Relaxed structures from a DFT study of the reaction O-H* + Si(NCO)4 → O-Si(NCO)3* + HNCO (first ligand exchange) on hydroxylated α-Al2O3(0001), with 15.3 bridging OH per nm²

They can include metastable forms, forms that only their symmetry keeps from distorting, and reference structures, such as a clean host or a free molecule. Many lattices were held, and may come from another functional. Learned potentials proposed many of the starting structures, and made any amorphous part.

A slab (49 Al, 4 C, 21 H, 4 N, 88 O and 1 Si atoms), relaxed in r2SCAN+rVV10 with the first 35 atoms held:
167
Lattice="12.5758 0 0 -6.2879 10.891 0 0 0 27.5" pbc="T T F"
Al 0.001 0 6
Al 8.085 1.556 6
Al 3.594 3.112 6
Al -0.897 4.668 6
Al 7.187 6.224 6
Al 2.696 7.78 6
Al -1.796 9.335 6
O 11.002 0.59 6.137
O 1.299 1.069 6.137
O 3.871 1.453 6.137
O 6.511 2.146 6.137
O 9.383 2.625 6.137
O -0.621 3.009 6.137
O 2.019 3.702 6.137
O 4.892 4.181 6.137
O 7.464 4.565 6.137
O -2.472 5.258 6.137
O 0.401 5.737 6.137
O 2.972 6.121 6.137
O 5.612 6.814 6.137
O -4.091 7.293 6.137
O -1.519 7.677 6.137
O 1.121 8.369 6.137
O 3.994 8.848 6.137
O 6.565 9.233 6.137
O -3.37 9.925 6.137
O -0.498 10.404 6.137
O 2.074 10.789 6.137
Al 5.391 1.038 7.002
Al 0.899 2.594 7.002
Al 8.984 4.149 7.002
Al 4.492 5.705 7.002
Al 0.001 7.261 7.002
Al -4.491 8.817 7.002
Al 3.594 10.373 7.002
Al 2.695 0.518 7.281
Al 10.78 2.073 7.28
Al 6.29 3.63 7.279
Al 1.798 5.185 7.279
Al -2.695 6.743 7.277
Al 5.39 8.3 7.28
Al 0.899 9.856 7.277
O 4.277 0.069 8.277
O 6.787 0.559 8.273
O 9.6 0.931 8.275
O -0.214 1.623 8.279
O 2.295 2.123 8.287
O 5.109 2.492 8.279
O 7.871 3.177 8.276
O 10.381 3.67 8.274
O 0.621 4.043 8.284
O 3.377 4.73 8.287
O 5.884 5.223 8.282
O 8.699 5.599 8.271
O -1.114 6.29 8.274
O 1.401 6.778 8.275
O 4.203 7.149 8.28
O 6.968 7.845 8.277
O -3.093 8.339 8.273
O -0.283 8.71 8.274
O 2.48 9.402 8.273
O 4.991 9.894 8.275
O -4.773 10.268 8.275
Al -0.9 4.665 9.145
Al 7.188 6.222 9.144
Al 2.692 7.782 9.139
Al -1.796 9.335 9.148
Al 0.002 0 9.155
Al 8.088 1.553 9.151
Al 3.6 3.108 9.154
Al 5.392 1.037 9.608
Al 0.897 2.595 9.617
Al 8.979 4.146 9.604
Al 4.488 5.702 9.612
Al -0.005 7.264 9.6
Al -4.492 8.82 9.606
Al 3.594 10.371 9.607
O 7.462 4.791 10.45
O 0.198 5.629 10.448
O 8.305 7.184 10.447
O 1.314 8.25 10.444
O 3.815 8.726 10.448
O 8.359 0.121 10.452
O 11.188 0.474 10.463
O 1.112 0.963 10.462
O 3.864 1.678 10.451
O 6.701 2.037 10.454
O 9.197 2.517 10.461
O -0.625 3.233 10.46
O 2.209 3.61 10.514
O 4.688 4.078 10.493
O -2.294 5.145 10.457
O 2.968 6.308 10.489
O 5.791 6.703 10.468
O -1.517 7.9 10.458
O 6.566 9.461 10.454
O -3.18 9.81 10.456
O -0.68 10.295 10.457
Al 2.697 0.505 11.386
Al 10.779 2.067 11.386
Al 6.299 3.638 11.38
Al 1.743 5.19 11.379
Al -2.692 6.744 11.383
Al 5.404 8.31 11.395
Al 0.906 9.846 11.379
Al 12.557 0.017 11.73
Al 8.061 1.572 11.721
Al 3.587 3.107 11.728
Al -0.945 4.682 11.71
Al 7.189 6.253 11.702
Al 2.702 7.78 11.692
Al -1.806 9.349 11.717
O 5.144 2.649 12.53
O 6.94 0.437 12.6
H 4.835 0.584 12.625
O 9.603 1.095 12.557
O -0.426 1.543 12.621
O 2.439 1.976 12.574
O 7.656 3.102 12.618
O 10.516 3.551 12.598
O 0.595 4.238 12.576
O 6.036 5.141 12.569
O 8.713 5.766 12.557
O -1.323 6.211 12.613
O 1.558 6.661 12.55
H -0.586 6.847 12.619
O 4.223 7.382 12.637
O 6.781 7.769 12.593
O -2.943 8.224 12.592
H 7.528 8.392 12.637
O -0.265 8.88 12.574
O 2.301 9.317 12.56
O 5.131 9.777 12.589
H 3.048 9.943 12.582
O -4.764 10.424 12.556
O -2.214 10.869 12.613
H 0.33 2.155 12.65
H 8.415 3.711 12.656
H 4.494 6.448 12.66
O 3.201 4.552 12.85
H 2.757 1.734 13.45
H 5.408 2.643 13.449
H -1.685 3.268 13.437
H 6.36 4.855 13.427
H -2.59 7.961 13.447
H 5.432 9.446 13.441
H 7.262 0.167 13.467
H 9.774 1.306 13.475
H 0.67 4.555 13.481
H 8.864 6.027 13.467
H 1.648 6.524 13.496
H -0.126 9.184 13.476
H -4.585 10.612 13.478
H 3.603 7.988 14.253
Si 3.321 4.55 14.436
N 3.498 2.961 15.067
N 1.866 5.195 15.101
N 4.62 5.404 15.11
N 3.103 8.235 15.129
C 2.181 9.018 15.122
O 1.273 9.747 15.28
C 5.34 6.317 15.408
O 6.083 7.156 15.726
C 3.871 2.372 16.053
C 1.475 5.79 16.081
O 4.216 1.738 16.966
O 1.021 6.357 16.987

A slab (49 Al, 3 C, 20 H, 3 N, 87 O and 1 Si atoms), relaxed in r2SCAN+rVV10 with the first 35 atoms held:
163
Lattice="12.5758 0 0 -6.2879 10.891 0 0 0 27.5" pbc="T T F"
Al 0.001 0 6
Al 8.085 1.556 6
Al 3.594 3.112 6
Al -0.897 4.668 6
Al 7.187 6.224 6
Al 2.696 7.78 6
Al -1.796 9.335 6
O 11.002 0.59 6.137
O 1.299 1.069 6.137
O 3.871 1.453 6.137
O 6.511 2.146 6.137
O 9.383 2.625 6.137
O -0.621 3.009 6.137
O 2.019 3.702 6.137
O 4.892 4.181 6.137
O 7.464 4.565 6.137
O -2.472 5.258 6.137
O 0.401 5.737 6.137
O 2.972 6.121 6.137
O 5.612 6.814 6.137
O -4.091 7.293 6.137
O -1.519 7.677 6.137
O 1.121 8.369 6.137
O 3.994 8.848 6.137
O 6.565 9.233 6.137
O -3.37 9.925 6.137
O -0.498 10.404 6.137
O 2.074 10.789 6.137
Al 5.391 1.038 7.002
Al 0.899 2.594 7.002
Al 8.984 4.149 7.002
Al 4.492 5.705 7.002
Al 0.001 7.261 7.002
Al -4.491 8.817 7.002
Al 3.594 10.373 7.002
Al 2.695 0.518 7.281
Al 10.78 2.073 7.279
Al 6.29 3.63 7.278
Al 1.798 5.187 7.279
Al -2.695 6.743 7.277
Al 5.39 8.3 7.28
Al 0.9 9.855 7.277
O 4.277 0.069 8.279
O 6.788 0.559 8.275
O 9.6 0.932 8.276
O -0.213 1.623 8.28
O 2.296 2.121 8.288
O 5.109 2.491 8.281
O 7.87 3.177 8.277
O 10.381 3.67 8.273
O 0.622 4.043 8.284
O 3.377 4.729 8.285
O 5.885 5.221 8.279
O 8.698 5.598 8.272
O -1.115 6.291 8.274
O 1.4 6.781 8.276
O 4.203 7.149 8.281
O 6.97 7.846 8.275
O -3.092 8.34 8.273
O -0.283 8.711 8.275
O 2.479 9.403 8.272
O 4.992 9.895 8.275
O -4.773 10.269 8.278
Al -0.9 4.666 9.142
Al 7.185 6.222 9.143
Al 2.693 7.785 9.149
Al -1.795 9.335 9.147
Al 0.002 0 9.158
Al 8.089 1.552 9.15
Al 3.601 3.109 9.154
Al 5.393 1.037 9.609
Al 0.897 2.593 9.616
Al 8.979 4.146 9.603
Al 4.486 5.705 9.61
Al -0.001 7.267 9.6
Al -4.493 8.821 9.605
Al 3.595 10.371 9.608
O 0.196 5.629 10.443
O 8.308 7.185 10.446
O 3.806 8.734 10.444
O 8.363 0.12 10.458
O 11.19 0.476 10.463
O 1.113 0.966 10.469
O 3.865 1.677 10.455
O 6.702 2.035 10.458
O 9.199 2.518 10.461
O -0.627 3.232 10.456
O 2.211 3.604 10.513
O 4.691 4.081 10.492
O 7.463 4.789 10.454
O -2.294 5.145 10.456
O 2.958 6.309 10.479
O 5.802 6.699 10.455
O -1.516 7.901 10.457
O 1.314 8.253 10.451
O 6.566 9.46 10.455
O -3.18 9.812 10.459
O -0.677 10.297 10.463
Al 2.694 0.509 11.388
Al 10.781 2.066 11.386
Al 6.3 3.636 11.385
Al 1.745 5.191 11.37
Al -2.693 6.743 11.376
Al 5.401 8.305 11.394
Al 0.917 9.841 11.382
Al 12.549 0.008 11.738
Al 8.065 1.575 11.718
Al 3.589 3.111 11.726
Al -0.944 4.682 11.704
Al 7.189 6.253 11.7
Al 2.711 7.785 11.716
Al -1.81 9.352 11.711
O 5.144 2.642 12.527
O 1.558 6.654 12.544
O 6.951 0.432 12.612
H 4.835 0.593 12.626
O 9.604 1.101 12.561
O -0.426 1.54 12.625
O 2.46 1.983 12.61
H 0.332 2.15 12.649
O 7.66 3.101 12.62
O -2.053 3.553 12.603
O 0.599 4.226 12.553
O 6.037 5.138 12.581
O 8.716 5.765 12.555
O -1.319 6.213 12.609
H 4.509 6.421 12.554
H -0.587 6.854 12.592
O 4.249 7.355 12.561
O 6.789 7.765 12.595
O -2.937 8.223 12.594
H 7.532 8.391 12.638
O -0.27 8.872 12.57
O 2.283 9.298 12.614
O 5.119 9.769 12.58
O -4.763 10.428 12.556
O -2.209 10.871 12.619
H 8.418 3.711 12.656
H 3.05 9.899 12.655
O 3.201 4.578 12.818
H 7.366 0.152 13.434
H 2.84 1.693 13.445
H -1.663 3.275 13.437
H 6.377 4.892 13.446
H -2.559 7.944 13.433
H 9.783 1.333 13.473
H 5.356 2.722 13.456
H 0.699 4.506 13.467
H 8.867 6.033 13.463
H 1.51 6.581 13.497
H -0.136 9.196 13.462
H 5.332 9.426 13.454
H -4.603 10.622 13.48
Si 3.324 4.707 14.396
N 4.375 5.874 15.035
N 3.835 3.223 15.098
N 1.764 5.063 15.067
C 4.689 7.035 15.121
O 5.047 8.127 15.319
C 4.253 2.72 16.111
C 1.186 5.106 16.128
O 4.661 2.165 17.051
O 0.567 5.158 17.113
